Simulation summary

LAK on r2SCAN geometries gives the 48 In atoms in amorphous In-Zn oxide (In:Zn = 2:1) (defect-free, quenched sample 8) (remark: such values missed their lab check, which had only other elements; a learned potential made the glass) a mean absolute ¹¹⁵In quadrupolar coupling constant C_Q over all sites of 195 MHz, a ¹¹⁵In QCC C_Q (mean magnitude over the 3 atoms with an oxygen coordination number of 4) of 262 MHz, a ¹¹⁵In QCC C_Q (mean magnitude over the 22 atoms with an oxygen coordination number of 5) of 209 MHz and a ¹¹⁵In QCC C_Q (mean magnitude over the 23 atoms with an oxygen coordination number of 6) of 172 MHz.